{"formula": "decomposition of surface-bound CH3CH2OH to surface-bound CH2CH2OH and H on Rh(111) with 3.0 coadsorbed PF3 per nm²", "case": "supercell area of 1.01 nm²", "xc": "harmonic transition-state theory on rev-vdW-DF2", "remark": "this method missed its lab check on clean surfaces' barriers; any barrier to entering the layer is left out", "log10 of the reaction probability per collision from the gas (300 °C, if the layer doesn't block it)": -1.8}
{"formula": "SiH3Cl* dissociation to SiH3* + Cl* on the (10-12) face of Si-terminated NbSi2 carrying 7.8 CH3O per nm²", "case": "supercell area of 1.53 nm²", "xc": "harmonic transition-state theory on optB88-vdW//rev-vdW-DF2", "remark": "the same calculation in rev-vdW-DF2 missed its lab check on clean surfaces' barriers; the saddle has no imaginary mode on a rigid slab; the surface itself rearranges; the layer rearranges into a higher form than its reference, and a lower one may exist; the barrier may be too low, as DFT didn't follow the whole path", "log10 of the reaction probability per collision from the gas (300 °C, if the layer doesn't block it)": -19.7}
{"formula": "decomposition of surface-bound SiH2Cl2 to surface-bound SiHCl2 and H on Si-terminated IrSi(011) (b < a < c) bearing an F precoverage of 5.1 per nm²", "case": "supercell area of 1.57 nm²", "xc": "harmonic transition-state theory on r2SCAN+rVV10//rev-vdW-DF2", "remark": "the same calculation in rev-vdW-DF2 missed its lab check on clean surfaces' barriers; any barrier to entering the layer is left out", "log10 of the reaction probability per collision from the gas (300 °C, if the layer doesn't block it)": 0.0}
{"formula": "SiH3N(CH3)2* dissociation into SiH2N(CH3)2* and H* on Si-terminated Mo3Si(110) with 14.8 preadsorbed F atoms per nm²", "case": "supercell area of 1.35 nm²", "xc": "harmonic transition-state theory on optB88-vdW//rev-vdW-DF2", "remark": "the same calculation in rev-vdW-DF2 missed its lab check on clean surfaces' barriers; the surface itself rearranges; counts from the reactant's rearranged layer; the top may be too high, as its layer is in a higher form than the reactant's; may include a further rebuilding of the surface; any barrier to entering the layer is left out; the saddle is mainly another motion than the bond's breaking; may be too fast, as any rise to the separated fragments isn't counted", "log10 of the reaction probability per collision from the gas (300 °C, if the layer doesn't block it)": -8.3}
{"formula": "reaction Ru(cymene)(chd)* → Ru(cyclo[C(C(CH3)2)CHCHC(CH3)CHCH])(chd)* + H* on Ru(0001) precovered with 5.0 O per nm²", "case": "1.59 nm² cell, chd: 1,3-cyclohexadiene, cymene: p-cymene", "xc": "harmonic transition-state theory on optB88-vdW//rev-vdW-DF2", "remark": "the same calculation in rev-vdW-DF2 missed its lab check on clean surfaces' barriers; any barrier to entering the layer is left out; may be too fast, as any rise to the separated fragments isn't counted", "log10 of the reaction probability per collision from the gas (300 °C, if the layer doesn't block it)": 0.0}
{"formula": "reaction SiHCl3* → SiHCl2* + Cl* on Si-terminated tetragonal MoSi2(112) precovered with 3.6 (Cp) per nm²", "case": "supercell area of 1.65 nm²", "xc": "harmonic transition-state theory on RPBE//rev-vdW-DF2", "remark": "the barrier may be too high, as the path starts above the reactants' lowest state; the layer rearranges into a higher form than its reference, and a lower one may exist; the search may have missed a lower arrangement of the layer; DFT didn't follow the whole path", "log10 of the reaction probability per collision from the gas (300 °C, if the layer doesn't block it)": -33.8}
{"formula": "dissociation of adsorbed N2O to adsorbed N2 and O on Mo(110) with 2.3 preadsorbed acetylacetonate ligands per nm²", "case": "1.75 nm² cell, acac: acetylacetonate", "xc": "harmonic transition-state theory on r2SCAN+rVV10//rev-vdW-DF2", "remark": "the same calculation in rev-vdW-DF2 missed its lab check on clean surfaces' barriers; the layer has a lower arrangement that the search missed; the layer rearranges into a higher form than its reference, and a lower one may exist", "log10 of the reaction probability per collision from the gas (300 °C, if the layer doesn't block it)": 0.0}
{"formula": "surface reaction Si2Cl6(ads) → SiCl2SiCl3(ads) + Cl(ads) on Ni/Si-terminated NiSi(111) initially covered with CO at 6.9 per nm²", "case": "supercell area of 1.16 nm²", "xc": "harmonic transition-state theory on RPBE//rev-vdW-DF2", "remark": "the surface itself rearranges; the barrier may be too low, as DFT didn't follow the whole path; may be too fast, as any rise to the separated fragments isn't counted", "log10 of the reaction probability per collision from the gas (300 °C, if the layer doesn't block it)": -23.9}